Calculated properties

| crystal | symmetry | theory | shear modulus [GPa] | Young's modulus [GPa] |
|---|---|---|---|---|
| Mg2Zn3O8H8Br4Cl2 | P-1 | r2SCAN+rVV10 | 12 | 32 |
| Al2 Sb1 Te1 | P$\bar{3}$m1 | r2SCAN+rVV10 | 19 | 48 |
| TiRuRhAl intermetallic | F$\bar{4}$3m | r2SCAN | 135 | 337 |
| copper germanide Cu$_3$Ge$_2$ | Pnma | r2SCAN | 38 | 103 |
| ordered Zr$_4$B$_6$Se$_{0.5}$S$_{0.5}$ | P$\bar{6}$m2 | r2SCAN | 193 | 446 |
| Fe1 Mg2 O6 Sb1 | R3 | r2SCAN+U | 97 | 246 |
| Co2 Ni1 Sb3 Y1 Zr2 | P3m1 | r2SCAN | 77 | 191 |
| Nb5MoB12 | P6/mmm | r2SCAN | 198 | 487 |
| gallium bismuthide | P4/nmm | r2SCAN+rVV10 | 10 | 27 |
| Al2 Mn1 Sb2 Te1 | P3m1 | r2SCAN+rVV10 | 22 | 58 |
| Pt5P5HS5Cl2 | Pc | r2SCAN | 24 | 58 |
| Re3Ru4Pt | P-6m2 | r2SCAN | 215 | 537 |